Calculated properties

Task: estimate the WC result for mercury telluride (HgTe) in P6$_{3}$/mmc (pressurized to 0.5 GPa) (remark: doubtful).
Answer: average electron speed at the Fermi level 3.495 10⁵ m/s

Task: estimate the LDA result for indium (In) in P6$_{3}$/mmc (remark: doubtful).
Answer: average electron speed at the Fermi level 13.34 10⁵ m/s

Q: What does LDA give for PtCu3 in Pm-3m (-1% biaxial strain in the (110) plane) (remark: doubtful)?
A: The average electron speed at the Fermi level is 5.203 10⁵ m/s.

Task: estimate the r²SCAN result for B19 VPt in Pmma (+1.2% uniaxial strain along [100]).
Answer: average electron speed at the Fermi level 3.226 10⁵ m/s, strain energy 2.360 meV atom⁻¹ and applied uniaxial stress (σ > 0 for tension) 4.247 GPa

Q: What does MS2 give for In$_{2}$NAs in R3m (remark: doubtful)?
A: The average electron speed at the Fermi level is 3.685 10⁵ m/s.

Q: What does PBEsol give for BaZrN$_{2}$ in R$\bar{3}$m (+0.8% (10$\bar{1}$0) biaxial strain)?
A: The average electron speed at the Fermi level is 3.006 10⁵ m/s, the strain energy is 1.823 meV atom⁻¹ and the average in-plane stress (σ$_{xx}$ + σ$_{yy}$)/2 (tensile > 0) is 2.648 GPa.

Q: What does vdW-DF-cx give for yttrium antimonide (YSb) in Pm$\bar{3}$m (at the lattice parameters of LaSb) (remark: doubtful)?
A: The average electron speed at the Fermi level is 3.385 10⁵ m/s.

Task: estimate the r2SCAN-L result for PuNi$_{3}$ in Pm$\bar{3}$m.
Answer: average electron speed at the Fermi level 0.989 10⁵ m/s

Task: estimate the PBEsol result for B2 PdCu in Pm$\bar{3}$m.
Answer: average electron speed at the Fermi level 2.927 10⁵ m/s

Task: estimate the mBEEF result for arsenic monosulfide (AsS) in P6$_{3}$mc.
Answer: average electron speed at the Fermi level 3.601 10⁵ m/s

Task: estimate the BEEF-vdW result for trinickel aluminide (Ni$_{3}$Al) in Cmmm (remark: doubtful).
Answer: average electron speed at the Fermi level 2.188 10⁵ m/s

Q: What does PBEsol give for RhCo3 in P-6m2?
A: The average electron speed at the Fermi level is 2.906 10⁵ m/s, the spin polarisation in the vicinity of the Fermi level is -22.79 % and the largest single-site spin moment (m$_{max}$) is 1.724 μ_B.